cubic AlAgNiTa (F-43m, no. 216), Au atom occupying a Ni lattice site (AuNi), 1-in-8 replacement / GGA-PBEsol / density of states within about 0.4 eV of the Fermi level: 0.547 states/eV per atom
orthorhombic CrMg2SrN4 (Pmn21, no. 31) / r2SCAN+rVV10 / formation energy: -0.95 eV/atom
orthorhombic Fe2Ti4As3 (Amm2, no. 38) / GGA-PBEsol / longitudinal speed of sound in a polycrystal: 6.179 km/s / transverse speed of sound in a polycrystal: 3.258 km/s / elastic Debye temperature: 450.5 K
monoclinic Al3GaSc4N8 (Cm, no. 8), C atom occupying a N lattice site (CN) (site 6 of 8), 1-in-24 replacement / DD-r2SCANH / calculated widest gap near the Fermi level: 2.574 eV / calculated gap between filled and empty levels: 2.574 eV / net spin moment of the cell: 1 μB / largest spin moment on one atom: 0.370 μB